{"compound": "monoclinic Cu8Li", "space_group": "C2/m", "method": "r2SCAN+SOC", "density of states within about 0.4 eV of the Fermi energy [states/eV per atom]": 0.283}
{"compound": "BaGaP2O8", "space_group": "C2/m", "system": "Si substituting for P, 1 in 6", "method": "N12", "density of states within about 0.4 eV of the Fermi energy [states/eV per atom]": 0.786}